| crystal | space group | case | method | remark | A_iso(¹⁷⁷Hf) [MHz] | dipolar ¹⁷⁷Hf hyperfine coupling constant T (A∥ = a_iso + 2T) [MHz] |
|---|---|---|---|---|---|---|
| polar orthorhombic hafnia | Pca2₁, #29 | fluorine–fluorine defect pair (F_O–F_O), charge -1, spin 1/2, on the O site with 3 Hf at a mean 2.10 Å and the O site with 4 Hf at a mean 2.18 Å, about C1 symmetry, nucleus: Hf with 5 O at 2.10 to 2.21 Å and 2 F at 2.12 to 2.20 Å, 3.44 Å from the atom with the most spin | DD-PBE0 on HSE06 geometries | hardly checked against measurements for such a metal; this charge is never the stable one; the electron may be partly the host's own; the orbital term is left out, and may be large; the isotropic part lacks core polarization | 45.4 | -4.59 |